DFT results

## SrLaAgS3 (Pnma, #62)
r²SCAN results
electron effective mass along b: 0.80 m_0
effective mass of electrons along the crystallographic a axis: 1.8 m_0
conduction-band effective mass along c: 2.5 m_0

## CaTiN2 (P4/nmm, #129)
r²SCAN results
ab-plane effective electron mass: 0.23 m_0